DFT results

Hf3Ge2 on O-terminated diamond(110)
functional: r²SCAN with HSE06 band edges
remark: this method failed its lab check
n-type Schottky barrier: 3.07 eV
p-type Schottky barrier: 2.23 eV

ZrSi2-type HfGe$_2$ (021) deposited on monoclinic BaTi$_2$O$_5$ (001)
functional: r²SCAN+rVV10 with HSE06 band edges
remark: this method failed a lab check: a barrier's change between two metals on one substrate
n-type Schottky barrier: 0.46 eV
p-type Schottky barrier: 3.11 eV

marcasite-type NiSb$_2$ (010) deposited on orthorhombic Sr$_3$Sn$_2$O$_7$ (001)
functional: r²SCAN+rVV10 with HSE06 band edges
remark: this method failed a lab check: a barrier's change between two metals on one substrate
n-type Schottky barrier: 0.65 eV
p-type Schottky barrier: 3.48 eV

amorphous Si$_{0.1}$Ti$_{0.9}$O$_2$ on 3C-SiC
functional: r²SCAN with hybrid band edges
remark: a learned potential made the glass; this method failed its lab check
conduction band offset (Si0.1Ti0.9O2 minus 3C-SiC): 0.934 eV
valence band offset (barrier for holes from 3C-SiC into Si0.1Ti0.9O2): 1.845 eV

MoB/3C-SiC (110)
functional: r²SCAN with HSE06 band edges
remark: this method failed its lab check
n-type Schottky barrier: 0.67 eV
p-type Schottky barrier: 1.56 eV

tetragonal YSi$_2$ (001) deposited on SiC (100) (F$\bar{4}$3m)
functional: r²SCAN+rVV10 with HSE06 band edges
remark: this method failed a lab check: a barrier's change between two metals on one substrate
n-type Schottky barrier: 0.61 eV
p-type Schottky barrier: 1.61 eV

V$_2$H/AlN (0001)
functional: r²SCAN with HSE06 band edges
remark: this method failed its lab check
n-type Schottky barrier: 2.13 eV
p-type Schottky barrier: 3.48 eV

Pt (001) in contact with Sn-ended orthorhombic perovskite-type CaSnO$_3$ (010)
functional: r²SCAN+rVV10 with HSE06 band edges
n-type Schottky barrier: 2.01 eV

VIr/diamond (100)
functional: r²SCAN with HSE06 band edges
remark: this method failed its lab check
n-type Schottky barrier: 3.91 eV
p-type Schottky barrier: 1.39 eV

VPt$_3$/4H-SiC (000$\bar{1}$)
functional: r²SCAN with HSE06 band edges
remark: this method failed its lab check
n-type Schottky barrier: 1.10 eV
p-type Schottky barrier: 2.03 eV

Ag (001) in contact with GeO$_2$ (100) (rutile type)
functional: r²SCAN+rVV10 with HSE06 band edges
n-type Schottky barrier: -0.30 eV

Hf$_2$Ga$_3$/Si (100)
functional: r²SCAN with HSE06 band edges
remark: this method failed its lab check
n-type Schottky barrier: 0.32 eV
p-type Schottky barrier: 0.80 eV